DFT results

Crystal	System	Functional	Remark	Ionization energy [eV]
ordered SnPbS1.5Te0.5	2D sheet	HSE06@PBE	doubtful	3.13